Calculated properties

formula; space group; case; method; GGA-PBEsol bandgap Eg [eV]
Sc3B5C; P-62m; compare: elements; DFT-PBEsol; 0.00